Calculated properties

DFT (PBE) run on Y2GeSiO7 (Cm) finished: CBM effective mass = 0.49 mₑ
DFT (PBEsol) run on In3NPAs (Cm) finished: ρ = 5.689 g/cm³, mean distance to the closest neighbouring atom = 2.338 angstrom, lattice parameter along the a axis = 20.83 angstrom, cell length b = 3.951 angstrom, cell length c = 6.984 angstrom, ∠(a, c) of the conventional cell = 109.4 °
PBE+D3(BJ) run on NbWS4 (P-6m2) finished: N(E) within ~0.2 eV of EF = 0.423 states/eV per atom
DFT (PBE) run on PbTe (P63/mmc) finished: ρ = 7.727 g/cm³, mean distance to the closest neighbouring atom = 3.304 angstrom, lattice parameter along the a axis = 4.568 angstrom, cell length c = 7.962 angstrom, average of the 8 shortest interatomic distances from the Pb site = 3.474 angstrom [lab value: PbTe (altaite, Fm-3m): density 8.164 g/cm³ (293 K)]